Calculated properties

| Compound | Case | Functional | Remark | Adsorption energy before reaction (negative if bound) [eV] | Reaction energy (from the separated reactants to the separated products) [eV] | Reaction energy (from the separated reactants to the adsorbed products, before desorption) [eV] | Desorption energy of the gaseous product [eV] |
|---|---|---|---|---|---|---|---|
| amorphous SiO2 with 4.1×10¹⁴ F atoms/cm² | ligand transfer F* + AlCl3 → Cl* + AlFCl2, which hands Cl to a top Si atom (originally bonded to 3 O and 1 F), 1.45 nm^2 surface supercell | ωB97M-V//r2SCAN+rVV10 | not checked against measurements; one patch of a glass that a learned potential made; the surface is metastable, as it has a lower form | -0.90 | 0.32 | -0.65 | 0.97 |